Crystal & Space group & Theory & me* [m_0] \\
\hline
monoclinic AgTl2F8 & C2/m, #12 & DFT-r2SCAN & 2.30 \\
tetragonal VMn2F6 & P42/mnm, #136 & r²SCAN+U & 0.56 \\
tetragonal AcLiOTe & P4/nmm, #129 & DFT-r2SCAN & 0.39 \\
triclinic RbVO8I2 & P-1, #2 & DFT-r2SCAN & 6.60 \\
orthorhombic UCe2S6 & Immm, #71 & DFT-r2SCAN & 15.00 \\
orthorhombic K2TaF7 (potassium heptafluorotantalate) & Pnma, #62 & DFT-r2SCAN & 25.00 \\
layered perovskite lanthanum dititanate & P21, #4 & DFT-r2SCAN & 2.10 \\
orthorhombic Rb2Si3B2O10 & Fdd2, #43 & DFT-r2SCAN & 0.50 \\
trigonal SnMn2CsCl8 & P-3, #147 & r²SCAN+U+rVV10 & 0.75 \\
cubic Au2Se & Pn-3m, #224 & r²SCAN+rVV10 & 0.34 \\
rhombohedral Ga3Bi5Cl12 & R-3c, #167 & r²SCAN+rVV10 & 4.80 \\
monoclinic ScSmGe2O7 & C2, #5 & DFT-r2SCAN & 0.49 \\
triclinic Mn9P8O32 & P-1, #2 & r²SCAN+U & 33.00 \\
orthorhombic CuSrH3 & Cmc21, #36 & DFT-r2SCAN & 0.62 \\
AgV2(P2O7)2 & P-1 & r²SCAN+U & 8.50 \\
orthorhombic CoNiGeO4 & Imma, #74 & r²SCAN+U & 0.36 \\
CsPdHBr6 & P-1 & r²SCAN+rVV10 & 0.58 \\
tetragonal InFeCu2Se4 & I-42m, #121 & DFT-r2SCAN & 1.80 \\
orthorhombic C5H8N2S & Cmcm, #63 & r²SCAN+rVV10 & 1.60 \\
tetragonal AgSb2F11 & I4/mcm, #140 & DFT-r2SCAN & 0.60 \\
tetragonal HgF (mercurous fluoride) & I4/mmm, #139 & r²SCAN+rVV10 & 0.39 \\
monoclinic KCoS2O8 & C2/m, #12 & r²SCAN+U & 6.00 \\
tetragonal TlH2AsO4 (thallium dihydrogen arsenate) & I-42d, #122 & DFT-r2SCAN & 1.20 \\
hexagonal lanthanum oxysulfide & - & DFT-r2SCAN & 1.20 \\